DFT results

Hg3Mg3Se5Te (space group P3m1, #156)
functional: TM
energy of formation: -0.64 eV per atom

BiZrSc (space group P4/nmm, #129)
functional: r2SCAN
energy of formation: -0.60 eV per atom

Ru2WTiSi4 (space group P2/m, #10)
functional: PET-OMat-S (machine-learned potential)
energy of formation: -0.41 eV per atom

Ca4PdCuZn2 (space group P-6m2)
functional: BEEF-vdW
energy of formation: -0.31 eV per atom

W5HfTa4 (space group P4/mmm, #123)
functional: r2SCAN+rVV10
energy of formation: -0.03 eV per atom

SnPbC2 (space group P3m1)
functional: r2SCAN+rVV10
energy of formation: 1.14 eV per atom

Fe6InGa3Al2 (space group Cm)
functional: SevenNet-l3i5 (machine-learned potential)
remark: doubtful: it relaxed to a cell whose proportions differ from the given one's by over 8%
energy of formation: -0.11 eV per atom

Ag3RhTiHf (space group P4mm, #99)
functional: PBEsol
energy of formation: -0.26 eV per atom

Al3Ni2Ru4Ti3 (space group P3m1, #156)
functional: r2SCAN
energy of formation: -0.81 eV per atom

NiBe2BaB2O6F2 (space group P-3, #147)
functional: r2SCAN
energy of formation: -2.91 eV per atom

SnScO (space group P4/nmm, #129)
functional: r2SCAN
energy of formation: -2.22 eV per atom

CoCuCl3 (space group Cmc2_1, #36)
functional: r2SCAN+D3(BJ)
energy of formation: -0.80 eV per atom

Sn2Ag6Ca (space group P4/mmm, #123)
functional: SevenNet-l3i5 (machine-learned potential)
remark: doubtful: it relaxed to a cell whose proportions differ from the given one's by over 8%
energy of formation: -0.14 eV per atom

AlFe2Cr (space group F-43m, #216)
functional: SevenNet-0 (machine-learned potential)
energy of formation: -0.15 eV per atom

VZnCu2S4 (space group I-4, #82)
functional: PET-OMat-S (machine-learned potential)
energy of formation: -0.57 eV per atom

Mo2LaSiGeC (space group P4mm, #99)
functional: PET-OMat-S (machine-learned potential)
energy of formation: -0.46 eV per atom

RbIF (space group I4/mmm, #139)
functional: HSE06
energy of formation: -1.85 eV per atom

C24H15F6O8AsS8 (space group P-1)
functional: rVV10
energy of formation: -0.48 eV per atom

NbMoTe4 (space group Amm2)
functional: BEEF-vdW
energy of formation: -0.31 eV per atom

Y2Zn3O6 (space group R3m, #160)
functional: MACE-MPA-0 (machine-learned potential)
energy of formation: -2.39 eV per atom

AlAgMg2Te4 (space group I-42m, #121)
functional: PBEsol
energy of formation: -0.55 eV per atom

ordered Ga1.5Al0.5NP (space group Pm, #6)
functional: SCAN+rVV10
remark: doubtful: it includes the strain energy of another functional's geometry
energy of formation: -0.50 eV per atom

MoHgO4 (space group P2/c, #13)
functional: r2SCAN
energy of formation: -1.57 eV per atom

Mg2Pu (space group Fd-3m, #227)
functional: PBEsol
remark: doubtful
energy of formation: 0.08 eV per atom

W6IrRh (space group Pm-3)
functional: AM05
energy of formation: 0.00 eV per atom

C6H12Se2 (space group P-1, #2)
functional: optB88-vdW
remark: doubtful: it includes the strain energy of another functional's geometry
energy of formation: -0.07 eV per atom

SnBi2PtO6 (space group R3, #146)
functional: PBEsol
energy of formation: -0.98 eV per atom

ordered Sn0.5Ge0.5O2 (space group Cm, #8)
functional: r2SCAN
energy of formation: -1.67 eV per atom

ordered Hg0.25Cd0.75S0.75Te0.25 (space group P3m1, #156)
functional: PBEsol
energy of formation: -0.41 eV per atom

ReVW2S8 (space group Imm2, #44)
functional: rev-vdW-DF2
energy of formation: -0.96 eV per atom

ordered Na0.8K0.2I (space group R-3m, #166)
functional: SevenNet-0 (machine-learned potential)
energy of formation: -1.43 eV per atom

AgAu6Ti (space group C2/m, #12)
functional: SevenNet-l3i5 (machine-learned potential)
energy of formation: -0.20 eV per atom